First-principles data

At the G0W0 from r2SCAN (with r2SCAN's spin-orbit coupling added) level, perovskite CaO3Sn shows a calculated direct QP gap (G₀W₀+SOC) of 4.89 eV and a calculated Eg,dir − Eg (G0W0+SOC) of 0.11 eV.